DFT results

Crystal & Symmetry & Case & Theory & Remark & Vertical photoionization energy (electron release from charge -3) [eV] \\
\hline
monoclinic HfO2 & P2_1/c & Co interstitial (Co_i), net spin 1 μB at charge -2 and 0 μB at charge -3 & HISS & one charge is never the lowest (negative U); may be a broken-symmetry spin state; such values missed their lab check & 1.20 \\